Formula & Case & Method & Remark & q(E$_{F}$ = E$_{VBM}$), 4H-SiC [e] & Defect charge state with the Fermi level at the conduction band edge of 4H-SiC [e] \\
\hline
a Si dangling bond (backed by two C and one N) with P in place of the Si near the interface of nitrided SiO2 on 4H-SiC(11-20) & 0.7 Å into the 4H-SiC from interface 1 & r2SCAN & one site in one model; shallow levels aren't counted & 1 & 0.00 \\